Calculated properties

formula  symmetry  theory  largest on-site spin moment [μB]
C<sub>14</sub>H<sub>24</sub>N<sub>2</sub>NiO<sub>15</sub>P<sub>4</sub>  C2/c  r2SCAN+rVV10  1.685